Calculated properties

1. orthorhombic intermetallic Y3Cu3Al2In [Amm2]: mBEEF (remark: doubtful: it includes the strain energy of another functional's geometry) ΔE_mix vs. P-62m YCuIn and P-62m YCuAl 1.355 meV per atom